Computed values

Task: estimate the HSE03 result for tetragonal SrCuZnGe<sub>2</sub> (space group P4/nmm, tetragonal) (remark: doubtful).
Answer: density of electronic states g(E) within roughly 0.2 eV on either side of the Fermi level 0.263 states/eV per atom